When Nb7C2 (C2/m) (no spin) is calculated with r2SCAN meta-GGA, the ρ is 8.03 g/cm3, the E_coh is 7.05 eV per atom and the electronic density of states at the Fermi level N(EF) is 0.641 per eV per atom.
When a Tc2BiKO6(1 0 0) slab (Pmn21) is calculated with r²SCAN+rVV10, the surface energy is 1.2 J m-2.